Relaxed structures from a DFT study of the recoil ejection of H from the surface of initially bare W(110), then modified (added H: 10.6 per nm²)

They can include metastable forms, forms that only their symmetry keeps from distorting, and reference structures, such as a clean host or a free molecule. Many lattices were held, and may come from another functional. Learned potentials proposed many of the starting structures, and made any amorphous part.

A slab (9 H and 60 W atoms), relaxed in r2SCAN with the first 24 atoms held:
69
Lattice="10.4849 0 0 -3.8127 8.0879 0 0 0 24" pbc="T T F"
W 1.43 0.674 2
W 6.672 0.674 2
W -0.953 2.022 2
W 4.289 2.022 2
W 1.906 3.37 2
W 7.149 3.37 2
W -0.477 4.718 2
W 4.766 4.718 2
W -2.86 6.066 2
W 2.383 6.066 2
W 0 7.414 2
W 5.242 7.414 2
W 0 0 4.235
W 5.242 0 4.235
W 2.86 1.348 4.235
W 8.102 1.348 4.235
W 0.477 2.696 4.235
W 5.719 2.696 4.235
W -1.906 4.044 4.235
W 3.336 4.044 4.235
W 0.953 5.392 4.235
W 6.196 5.392 4.235
W -1.43 6.74 4.235
W 3.813 6.74 4.235
W 1.431 0.673 6.472
W 6.673 0.674 6.468
W -0.951 2.021 6.475
W 4.29 2.021 6.471
W 1.908 3.37 6.468
W 7.15 3.369 6.472
W -0.476 4.717 6.471
W 4.768 4.717 6.475
W -2.858 6.066 6.468
W 2.384 6.065 6.472
W 0.002 7.413 6.475
W 5.243 7.413 6.471
W 8.106 1.337 8.701
W 2.855 1.351 8.708
W 0.484 2.684 8.701
W 5.724 2.675 8.704
W 3.341 4.033 8.701
W 8.574 4.047 8.708
W 0.958 5.371 8.704
W 6.203 5.38 8.701
W -1.425 6.729 8.701
W 3.808 6.743 8.708
W 1.437 8.076 8.701
W 6.677 8.067 8.703
W -0.914 1.956 10.843
W 4.806 4.652 10.843
W 0.04 7.348 10.843
W 1.44 0.637 10.876
W 6.696 0.644 10.926
W 4.334 2 10.879
W 1.93 3.34 10.926
W 7.159 3.333 10.876
W -0.432 4.696 10.879
W -2.836 6.036 10.926
W 2.393 6.029 10.876
W 5.287 7.392 10.879
H 4.987 0.583 11.974
H 2.577 1.924 11.988
H 7.791 1.911 11.979
H 0.221 3.279 11.974
H 3.025 4.607 11.979
H 8.296 4.62 11.988
H 5.94 5.975 11.974
H -1.741 7.303 11.979
H 3.53 7.316 11.988
